Calculated properties

With DFT (r2SCAN), we obtain for substitutional selenium on the tellurium site in Th3P4-type La₃Te₄ (1 out of 16) an energy of substitution of -0.58 eV.
Calculations on substitutional aluminum on the tin site in zeta-Cu₁₀Sn₃ [P6₃/m] (1 out of 6) with r2SCAN+SOC (remark: doubtful: it includes the strain energy of another functional's geometry) yield an energy of substitution of -0.85 eV.
Calculations on Ag substituting for Sn in Ni3Sn [P63/mmc] (1 in 6) with hybrid DFT (HSE06) (remark: doubtful: it includes the strain energy of another functional's geometry) yield an energy of substitution of 2.24 eV.
Calculations on substitutional germanium on the tin site in antiperovskite Sr₃SnO [Pm3̄m] (1 out of 7) with DFT (PBEsol) yield an energy of substitution of 0.60 eV.
Calculations on substitutional germanium on the arsenic site (site 1 of 2) in Al2 As3 In2 P1 [Amm2] (1 out of 12) with DFT (r2SCAN) yield an energy of substitution of 1.84 eV.
Calculations on Sn substituting for Ge in Y2CdGe2 [P4/mbm] (1 in 12) with DFT (LDA) (remark: doubtful: it includes the strain energy of another functional's geometry) yield an energy of substitution of 0.57 eV.
Calculations on W substituting for Mo in Ti2MoSi2 [P4/mbm] (1 in 6) with hybrid DFT (HSE06) yield an energy of substitution of 0.27 eV.
With hybrid DFT (HSE06), we obtain for substitutional hafnium on the yttrium site in YAG (Y₃Al₅O₁₂) (1 out of 12) (remark: doubtful: two programs disagree under PBEsol) an energy of substitution of 2.69 eV.
Calculations on Al substituting for Co in CoWP2 [P63/mmc] (1 in 8) with DFT (r2SCAN) yield an energy of substitution of 1.37 eV.
Calculations on substitutional zinc on the indium site (next to 4 Po) in Ag1 At1 In2 Po3 [P1] (1 out of 8) with DFT (PBEsol) yield an energy of substitution of 0.39 eV.
With r2SCAN+D3(BJ)-ATM, we obtain for F substituting for P in MoP [P3m1] (1 in 18) an energy of substitution of 1.09 eV.
With hybrid DFT (HSE06), we obtain for substitutional scandium on the copper site in anti-ReO3 Cu₃N (1 out of 24) (remark: doubtful: it includes the strain energy of another functional's geometry) an energy of substitution of -0.42 eV.
Calculations on substitutional magnesium on the copper site in Cu1 S4 Sr1 Ta1 [P2₁/m] (1 out of 4) with BLYP (remark: doubtful: it includes the strain energy of another functional's geometry) yield an energy of substitution of -0.70 eV.
Calculations on substitutional cobalt on the nickel site in Heusler LiNi₂Ge (1 out of 16) with DFT (PBEsol) yield an energy of substitution of 0.31 eV.
With optB88-vdW, we obtain for substitutional platinum on the iridium site in Ga1 Ir2 Ni1 [Fm3̄m] (1 out of 16) (remark: doubtful: it includes the strain energy of another functional's geometry) an energy of substitution of -0.35 eV.
Calculations on substitutional germanium on the gallium site (site 1 of 3) in Ga4 La2 Pd1 Rh3 [C222] (1 out of 12) with DFT (PBEsol) yield an energy of substitution of -0.11 eV.
With MACE-MPA-0 (machine-learned potential), we obtain for substitutional silver on the palladium site (site 4 of 4) in Pd9 Zn1 Zr2 [P4/mmm] (1 out of 36) an energy of substitution of 0.64 eV.
With r2SCAN-L, we obtain for substitutional titanium on the vanadium site in B6 V2 W1 [P6/mmm] (1 out of 6) (remark: doubtful: it includes the strain energy of another functional's geometry) an energy of substitution of -1.15 eV.
With PET-OMat-S (machine-learned potential), we obtain for substitutional lithium on the indium site in 3R-CuInO₂ (1 out of 7) an energy of substitution of 0.86 eV.
Calculations on substitutional vanadium on the niobium site (site 1 of 2) in Mo4 Nb3 Ti1 [Pmmm] (1 out of 12) with DFT (r2SCAN) yield an energy of substitution of 0.22 eV.
Calculations on Al substituting for Ga in CdGaSbTe [R3m] (1 in 7) with WC (remark: doubtful: it includes the strain energy of another functional's geometry) yield an energy of substitution of -0.13 eV.
With DFT (PBEsol), we obtain for substitutional gold on the platinum site (site 1 of 3) in Pt3 Si1 [C2/m] (1 out of 24) an energy of substitution of 0.87 eV.
Calculations on substitutional antimony on the selenium site (site 3 of 4) in Ru1 Se8 Ta3 [Cm] (1 out of 16) with DFT (LDA) (remark: doubtful: it includes the strain energy of another functional's geometry) yield an energy of substitution of 2.23 eV.
Calculations on substitutional gallium on the cadmium site in Be1 Cd3 Se4 [P4̄3m] (1 out of 12) with DFT (r2SCAN) yield an energy of substitution of 1.36 eV.
With PET-OMAD-S (machine-learned potential), we obtain for Sb substituting for Ag in RhAgTe4 [P2/m] (1 in 4) an energy of substitution of -0.20 eV.
With hybrid DFT (HSE06), we obtain for S substituting for As in In4P3As [I212121] (1 in 4) (remark: doubtful: it includes the strain energy of another functional's geometry) an energy of substitution of 0.44 eV.
Calculations on substitutional silicon on the indium site in Ag2 Bi1 In1 S4 [Pmn2₁] (1 out of 4) with AM05 (remark: doubtful: it includes the strain energy of another functional's geometry) yield an energy of substitution of -0.02 eV.
Calculations on substitutional zirconium on the scandium site in La1 Mg6 Sc1 [P4/mmm] (1 out of 4) with r2SCAN+rVV10+SOC (remark: doubtful: it includes the strain energy of another functional's geometry) yield an energy of substitution of 0.54 eV.
With SevenNet-l3i5 (machine-learned potential), we obtain for substitutional arsenic on the nitrogen site (next to 4 Al) in Al3 Ga2 N4 P1 [I4̄m2] (1 out of 20) an energy of substitution of 4.56 eV.
Calculations on substitutional molybdenum on the palladium site (site 1 of 2) in TiAl3-type TaPd₃ (1 out of 27) with r2SCAN+SOC yield an energy of substitution of 1.70 eV.
With DFT (LDA), we obtain for substitutional antimony on the niobium site (site 1 of 3) in Nb2 S1 Se3 [P6̄m2] (1 out of 12) (remark: doubtful: it includes the strain energy of another functional's geometry) an energy of substitution of 4.03 eV.
With DFT (r2SCAN), we obtain for substitutional sulfur on the fluorine site in Ca1 F6 Rb2 Zn1 [Fm3̄m] (1 out of 24) an energy of substitution of 6.24 eV.